Compound	Symmetry	System	Theory	Remark	Result
Y2PdGe2	P4/mbm	neutral Y vacancy, 30-atom cell	PBEsol	-	density of states N(E) averaged over approximately EF ± 0.4 eV 0.568 states/eV per atom
orthorhombic Nb3VMo2Si4	Amm2, #38	-	HSE06	-	density of states N(E) averaged over approximately EF ± 0.4 eV 0.460 states/eV per atom; alloy formation enthalpy from the P4/mbm parent compounds Nb2MoSi2 and V2MoSi2 15.28 meV atom⁻¹
LiCrBr4	-	sheet	r²SCAN	-	EA 5.4 eV
monoclinic Ca2ZnNSb	P21/m, #11	-	r²SCAN	-	E_f -0.9 eV per atom
trigonal MgCd2SeTe2	P3m1, #156	neutral Va_Mg defect (next to 3 Se and 1 Te), vs. pure elements, 36 atoms/cell	SCAN+rVV10	doubtful: it includes the strain energy of another functional's geometry	formation energy 4.6 eV
TiCu2	Cmcm	(100) surface, 3.9 Å film	HSE06	-	WF 4.7 eV
trigonal LiNbO3	-	Si_Li defect, 1 of 8 replaced	PBEsol	doubtful	substitutional energy 2.3 eV
monoclinic Bi2Te2Se	P21/m, #11	(010) slab, film thickness 10.8 Å	SCAN	doubtful: the cell's symmetry or starting geometry may have kept it from a lower structure	ionization energy 5.3 eV